{"formula": "Sr3In2GeSi", "sg": "Imm2", "xc": "r2SCAN", "number of electrons in occupied 4p states per Ge atom": 3.7, "band center ε_4p − EF of occupied Ge states [eV]": -1.88, "number of electrons in occupied 3p states per Si atom": 3.7, "band center ε_3p − EF of occupied Si states [eV]": -1.93}
{"formula": "Yb2Co3Ga9", "sg": "Cmcm", "xc": "r2SCAN", "number of electrons in occupied 4s states per Ga atom": 1.0, "band center ε_4s − EF of occupied Ga states [eV]": -6.58, "number of electrons in occupied 4p states per Ga atom": 2.1, "band center ε_4p − EF of occupied Ga states [eV]": -3.68}
{"formula": "Cu3(P2O7)2", "sg": "P-1", "xc": "r2SCAN", "number of electrons in occupied 3d states per Cu atom": 9.0, "barycentre of the filled part of the Cu 3d band referenced to the valence band edge Ev [eV]": -3.31, "number of electrons in occupied 3p states per P atom": 1.1, "barycentre of the filled part of the P 3p band referenced to the valence band edge Ev [eV]": -5.98, "number of electrons in occupied 2p states per O atom": 5.0, "barycentre of the filled part of the O 2p band referenced to the valence band edge Ev [eV]": -3.67}
{"formula": "TaNiB3", "sg": "Cmcm", "xc": "r2SCAN", "number of electrons in occupied 5d states per Ta atom": 3.9, "band center ε_5d − EF of occupied Ta states [eV]": -4.94, "number of electrons in occupied 3d states per Ni atom": 8.7, "band center ε_3d − EF of occupied Ni states [eV]": -2.66, "number of electrons in occupied 2p states per B atom": 2.6, "band center ε_2p − EF of occupied B states [eV]": -6.08}
{"formula": "Ca3CdON2", "sg": "P4/mmm", "xc": "r2SCAN", "number of electrons in occupied 4d states per Cd atom": 9.9, "barycentre of the filled part of the Cd 4d band referenced to the valence band edge Ev [eV]": -9.11, "number of electrons in occupied 2p states per O atom": 5.4, "barycentre of the filled part of the O 2p band referenced to the valence band edge Ev [eV]": -3.29, "number of electrons in occupied 2p states per N atom": 4.7, "barycentre of the filled part of the N 2p band referenced to the valence band edge Ev [eV]": -1.72}
{"formula": "Ag12TeO7", "sg": "R-3", "xc": "r2SCAN", "number of electrons in occupied 4d states per Ag atom": 9.8, "band center ε_4d − EF of occupied Ag states [eV]": -3.54, "number of electrons in occupied 5s states per Te atom": 0.7, "band center ε_5s − EF of occupied Te states [eV]": -10.48, "number of electrons in occupied 5p states per Te atom": 1.3, "band center ε_5p − EF of occupied Te states [eV]": -6.40}
{"formula": "C28H28Cl6Fe2N4O2S2", "sg": "P-1", "xc": "r2SCAN+rVV10", "number of electrons in occupied 2p states per C atom": 2.7, "barycentre of the filled part of the C 2p band referenced to the valence band edge Ev [eV]": -5.59, "number of electrons in occupied 2p states per O atom": 4.6, "barycentre of the filled part of the O 2p band referenced to the valence band edge Ev [eV]": -4.34, "number of electrons in occupied 3p states per S atom": 4.4, "barycentre of the filled part of the S 3p band referenced to the valence band edge Ev [eV]": -1.78}
{"formula": "CdPuF5", "sg": "C2/c", "xc": "r2SCAN+U", "number of electrons in occupied 2p states per F atom": 5.6, "barycentre of the filled part of the F 2p band referenced to the valence band edge Ev [eV]": -5.14}
{"formula": "Ti2Rh5Ge", "sg": "Pbam", "xc": "r2SCAN", "number of electrons in occupied 4p states per Ge atom": 2.9, "band center ε_4p − EF of occupied Ge states [eV]": -4.44}
{"formula": "ScZr3In4", "sg": "P4/mmm", "xc": "r2SCAN", "number of electrons in occupied 5p states per In atom": 2.3, "band center ε_5p − EF of occupied In states [eV]": -2.72}
{"formula": "BaCu3InS4", "sg": "Ama2", "xc": "r2SCAN", "number of electrons in occupied 5p states per In atom": 1.6, "number of electrons in occupied 3p states per S atom": 5.0, "barycentre of the filled part of the S 3p band referenced to the valence band edge Ev [eV]": -3.70}
{"formula": "ScRuIn5", "sg": "P4/mmm", "xc": "r2SCAN", "number of electrons in occupied 3d states per Sc atom": 2.0, "band center ε_3d − EF of occupied Sc states [eV]": -1.76, "number of electrons in occupied 4d states per Ru atom": 7.6, "band center ε_4d − EF of occupied Ru states [eV]": -1.90, "number of electrons in occupied 5s states per In atom": 1.1, "band center ε_5s − EF of occupied In states [eV]": -5.89}
{"formula": "CsRbTl2Br4", "sg": "P2/m", "xc": "r2SCAN+rVV10", "number of electrons in occupied 6p states per Tl atom": 0.8, "number of electrons in occupied 4p states per Br atom": 5.6, "barycentre of the filled part of the Br 4p band referenced to the valence band edge Ev [eV]": -1.35}
{"formula": "MnRhSnO6", "sg": "P4_2nm", "xc": "r2SCAN+U", "number of electrons in occupied 5p states per Sn atom": 0.8, "barycentre of the filled part of the Sn 5p band referenced to the valence band edge Ev [eV]": -5.31, "number of electrons in occupied 2p states per O atom": 4.9, "barycentre of the filled part of the O 2p band referenced to the valence band edge Ev [eV]": -3.86}
{"formula": "LiCa2Al", "sg": "Fm-3m", "xc": "r2SCAN", "number of electrons in occupied 3p states per Al atom": 3.7, "band center ε_3p − EF of occupied Al states [eV]": -0.90}
{"formula": "Tl2RhCl6", "sg": "R-3", "xc": "r2SCAN+rVV10", "number of electrons in occupied 6s states per Tl atom": 1.9, "band center ε_6s − EF of occupied Tl states [eV]": -3.14, "number of electrons in occupied 6p states per Tl atom": 0.8, "number of electrons in occupied 4d states per Rh atom": 7.4, "band center ε_4d − EF of occupied Rh states [eV]": -2.78, "number of electrons in occupied 3p states per Cl atom": 5.3}
{"formula": "Sc6TiSe8", "sg": "Fm-3m", "xc": "r2SCAN", "number of electrons in occupied 3d states per Sc atom": 1.9, "number of electrons in occupied 3d states per Ti atom": 2.9, "band center ε_3d − EF of occupied Ti states [eV]": -1.78, "number of electrons in occupied 4p states per Se atom": 4.8, "band center ε_4p − EF of occupied Se states [eV]": -4.70}
{"formula": "Cs2LiCuF6", "sg": "P-3m1", "xc": "r2SCAN", "number of electrons in occupied 5p states per Cs atom": 5.9, "barycentre of the filled part of the Cs 5p band referenced to the valence band edge Ev [eV]": -4.70, "number of electrons in occupied 3d states per Cu atom": 8.7, "barycentre of the filled part of the Cu 3d band referenced to the valence band edge Ev [eV]": -3.08, "number of electrons in occupied 2p states per F atom": 5.7, "barycentre of the filled part of the F 2p band referenced to the valence band edge Ev [eV]": -1.69}
{"formula": "SbH", "sg": "C2/m", "xc": "r2SCAN+rVV10", "number of electrons in occupied 5s states per Sb atom": 1.8, "barycentre of the filled part of the Sb 5s band referenced to the valence band edge Ev [eV]": -8.46, "number of electrons in occupied 5p states per Sb atom": 3.1, "barycentre of the filled part of the Sb 5p band referenced to the valence band edge Ev [eV]": -2.22, "number of electrons in occupied 1s states per H atom": 1.0, "barycentre of the filled part of the H 1s band referenced to the valence band edge Ev [eV]": -5.94}
{"formula": "Sc6SiS4", "sg": "Cmcm", "xc": "r2SCAN", "number of electrons in occupied 3d states per Sc atom": 2.0, "band center ε_3d − EF of occupied Sc states [eV]": -2.84, "number of electrons in occupied 3p states per Si atom": 3.4, "band center ε_3p − EF of occupied Si states [eV]": -2.41, "number of electrons in occupied 3p states per S atom": 4.7, "band center ε_3p − EF of occupied S states [eV]": -5.56}
{"formula": "MgInBi2", "sg": "P4/mmm", "xc": "r2SCAN+rVV10", "number of electrons in occupied 5s states per In atom": 1.6, "band center ε_5s − EF of occupied In states [eV]": -4.32, "number of electrons in occupied 5p states per In atom": 1.4, "number of electrons in occupied 6s states per Bi atom": 1.9, "band center ε_6s − EF of occupied Bi states [eV]": -11.01, "number of electrons in occupied 6p states per Bi atom": 3.6}
{"formula": "Sc2Mg2IrIn6", "sg": "P4/mmm", "xc": "r2SCAN", "number of electrons in occupied 3d states per Sc atom": 2.1, "band center ε_3d − EF of occupied Sc states [eV]": -1.53, "number of electrons in occupied 5d states per Ir atom": 8.2, "band center ε_5d − EF of occupied Ir states [eV]": -2.54, "number of electrons in occupied 5s states per In atom": 1.2, "band center ε_5s − EF of occupied In states [eV]": -5.92}
{"formula": "Mg2Co3Sn", "sg": "R-3m", "xc": "r2SCAN", "number of electrons in occupied 3d states per Co atom": 7.9, "band center ε_3d − EF of occupied Co states [eV]": -2.53, "number of electrons in occupied 5s states per Sn atom": 1.5, "band center ε_5s − EF of occupied Sn states [eV]": -8.81, "number of electrons in occupied 5p states per Sn atom": 3.6, "band center ε_5p − EF of occupied Sn states [eV]": -4.12}
{"formula": "C2Br2F4", "sg": "P2_1/c", "xc": "r2SCAN+rVV10", "number of electrons in occupied 2p states per C atom": 1.5, "barycentre of the filled part of the C 2p band referenced to the valence band edge Ev [eV]": -6.93, "number of electrons in occupied 4p states per Br atom": 5.0, "barycentre of the filled part of the Br 4p band referenced to the valence band edge Ev [eV]": -1.02, "number of electrons in occupied 2p states per F atom": 5.2, "barycentre of the filled part of the F 2p band referenced to the valence band edge Ev [eV]": -5.42}
{"formula": "Fe8SiO12", "sg": "P2_1/m", "xc": "r2SCAN+U", "number of electrons in occupied 3d states per Fe atom": 5.9, "barycentre of the filled part of the Fe 3d band referenced to the valence band edge Ev [eV]": -5.17, "number of electrons in occupied 3p states per Si atom": 0.9, "barycentre of the filled part of the Si 3p band referenced to the valence band edge Ev [eV]": -6.36, "number of electrons in occupied 2p states per O atom": 5.2, "barycentre of the filled part of the O 2p band referenced to the valence band edge Ev [eV]": -4.55}
{"formula": "PtO2", "sg": "Cmce", "xc": "r2SCAN+rVV10", "number of electrons in occupied 5d states per Pt atom": 7.6, "barycentre of the filled part of the Pt 5d band referenced to the valence band edge Ev [eV]": -3.70, "number of electrons in occupied 2p states per O atom": 4.8, "barycentre of the filled part of the O 2p band referenced to the valence band edge Ev [eV]": -4.25}
{"formula": "InGaTe3", "sg": "Cc", "xc": "r2SCAN+rVV10", "number of electrons in occupied 5s states per In atom": 1.1, "barycentre of the filled part of the In 5s band referenced to the valence band edge Ev [eV]": -6.20, "number of electrons in occupied 5p states per In atom": 1.7, "number of electrons in occupied 4s states per Ga atom": 1.2, "barycentre of the filled part of the Ga 4s band referenced to the valence band edge Ev [eV]": -7.17, "number of electrons in occupied 4p states per Ga atom": 1.9}
{"formula": "Ge2P2Se6", "sg": "Pc", "xc": "r2SCAN+rVV10", "number of electrons in occupied 4s states per Ge atom": 1.9, "barycentre of the filled part of the Ge 4s band referenced to the valence band edge Ev [eV]": -6.38, "number of electrons in occupied 4p states per Ge atom": 1.9, "number of electrons in occupied 3p states per P atom": 3.0, "number of electrons in occupied 4p states per Se atom": 4.3, "barycentre of the filled part of the Se 4p band referenced to the valence band edge Ev [eV]": -2.53}
{"formula": "Er4Rh7Ge6", "sg": "Im-3m", "xc": "r2SCAN", "number of electrons in occupied 5d states per Er atom": 2.1, "band center ε_5d − EF of occupied Er states [eV]": -3.16, "number of electrons in occupied 4d states per Rh atom": 8.3, "band center ε_4d − EF of occupied Rh states [eV]": -2.72, "number of electrons in occupied 4s states per Ge atom": 1.3, "band center ε_4s − EF of occupied Ge states [eV]": -9.15}
{"formula": "Sc4Cu3Au2", "sg": "C2/m", "xc": "r2SCAN", "number of electrons in occupied 3d states per Sc atom": 1.9, "band center ε_3d − EF of occupied Sc states [eV]": -2.12, "number of electrons in occupied 3d states per Cu atom": 9.7, "band center ε_3d − EF of occupied Cu states [eV]": -3.24, "number of electrons in occupied 5d states per Au atom": 9.6, "band center ε_5d − EF of occupied Au states [eV]": -5.33}
{"formula": "KHgAlF6", "sg": "P-31c", "xc": "r2SCAN", "number of electrons in occupied 3p states per K atom": 6.0, "barycentre of the filled part of the K 3p band referenced to the valence band edge Ev [eV]": -9.58, "number of electrons in occupied 5d states per Hg atom": 9.9, "barycentre of the filled part of the Hg 5d band referenced to the valence band edge Ev [eV]": -3.46, "number of electrons in occupied 3p states per Al atom": 0.5, "barycentre of the filled part of the Al 3p band referenced to the valence band edge Ev [eV]": -3.30}
{"formula": "CaAu2Zn", "sg": "Pnma", "xc": "r2SCAN", "number of electrons in occupied 5d states per Au atom": 9.8, "band center ε_5d − EF of occupied Au states [eV]": -4.82, "number of electrons in occupied 3d states per Zn atom": 10, "band center ε_3d − EF of occupied Zn states [eV]": -7.64}